Computed values

According to harmonic transition-state theory on rev-vdW-DF2, the reaction Cu(dmap)* → Cu(CH3N(CH3)CH2C(CH3)O)* + H* on Al-terminated θ-CuAl2(001) (dmap: 1-dimethylamino-2-propoxide) (remark: this method missed its lab check on barriers; the barrier may be too low, as DFT didn't follow the whole path) has a lg(k_fwd/s⁻¹) at 200 °C of -2.0, a lg(k_fwd/s⁻¹) at 300 °C of 0.8, a lg(k_fwd/s⁻¹) at 400 °C of 2.7 and a log10 k_b (s⁻¹ per site, unit coverages) at 300 °C of 4.1.

At the RPBE level, C2H4 on Ir(111) precovered with 0.25 ML O in fcc sites, (2×2) cell (coverage 0.98 per nm², intact) shows a shortest C(adsorbate)-Ir(surface) bond length of 2.21 Å.

According to ωB97M-V//ωB97X-D3(BJ), the gas-phase dissociation Rh(Me-amd)(CO)2 → Rh(CO)2 + Me-amd (Me-amd: N,N'-dimethylacetamidinato) (remark: not checked against measurements) has a bond dissociation energy at 0 K of 3.79 eV.

At the r2SCAN with spin–orbit coupling + Boltzmann transport with a constant mean free path level, LaAg2 (Imma) (r2SCAN structure, axes a < b < c) (remark: the same calculation in r2SCAN missed its lab check) shows an apparent carrier concentration from the magnitude of the mean Hall coefficient at 295 K of 10.6 ×10²² cm⁻³ and a carrier Hall mobility normalised to a mean free path of 1 nm at 295 K of 0.390 cm² V⁻¹ s⁻¹.